Simulation summary

## H-covered InP(110) at a coverage of 12.2 H atoms/nm², starting from the clean surface, removal of one surface atom as InH2(g), 1.47 nm² cell
HSE06//r2SCAN+rVV10 results
remark: not checked against measurements; a rebuilt layer, which a real surface needn't reach; an upper bound
E_removal (easiest site found, any ligands from the surface): 3.60 eV

## (010) surface of NiSi (indexed in Pnma with b as the shortest axis), initially clean, following adsorption of 3.5 iodine atoms per nm², removal of one surface atom as Ni(g), 1.13 nm² cell
r2SCAN+rVV10 results
remark: not checked against measurements; a rebuilt layer, which a real surface needn't reach; an upper bound; the starting surface has a lower form
E_removal (easiest site found, any ligands from the surface): 5.80 eV

## fluorinated rutile SnO2(110) surface (4.7 terminal and 4.7 bridging F per nm²) after adsorption of 6.2 HF per nm², removal of one surface atom as H2O(g), 1.29 nm² cell
rev-vdW-DF2//r2SCAN+rVV10 results
remark: not checked against measurements; a rebuilt layer, which a real surface needn't reach; an upper bound; sensitive to the slab's thickness
E_removal (easiest site found, any ligands from the surface): 1.47 eV

## Br-substituted hydroxylated β-Ga2O3(010) (11.6 OH/nm² replaced, out of 5.8 terminal and 5.8 bridging OH/nm²), removal of one surface atom as GaBr3(g), 1.37 nm² cell
rev-vdW-DF2//r2SCAN+rVV10 results
remark: not checked against measurements; a rebuilt layer, which a real surface needn't reach; an upper bound
E_removal (easiest site found, any ligands from the surface): 0.81 eV

## amorphous HfO2 with a starting OH coverage of 6.7 nm⁻² and an adsorbed HF loading of 5.0 nm⁻², removal of one surface atom as H2O(g), 1.20 nm² cell
HSE06//r2SCAN+rVV10 results
remark: not checked against measurements; a rebuilt layer, which a real surface needn't reach; an upper bound; one patch of a glass that a learned potential made
E_removal (easiest site found, any ligands from the surface): 0.52 eV

## (100)-(2×1) Si0.5Ge0.5 with a single H on each dimer atom, having adsorbed 0.8 HCl per nm², removal of one surface atom as SiH2(g), 1.23 nm² cell
HSE06//r2SCAN+rVV10 results
remark: not checked against measurements; a rebuilt layer, which a real surface needn't reach; an upper bound; one random arrangement of the alloy
E_removal (easiest site found, any ligands from the surface): 4.67 eV

## rearranged configuration of the OH-covered amorphous InGaZnO4 surface after exchange of 5.2 OH groups per nm² for F, removal of one surface atom as GaF3(g), 1.16 nm² cell
r2SCAN+rVV10 results
remark: not checked against measurements; an upper bound; one patch of a glass that a learned potential made
E_removal (easiest site found, any ligands from the surface): 6.11 eV

## Cl adsorbed on clean Ag(111), coverage 13.9 nm⁻², removal of one surface atom as AgCl(g), 0.86 nm² cell
RPBE//r2SCAN+rVV10 results
remark: not checked against measurements; a rebuilt layer, which a real surface needn't reach; an upper bound
E_removal (easiest site found, any ligands from the surface): 1.34 eV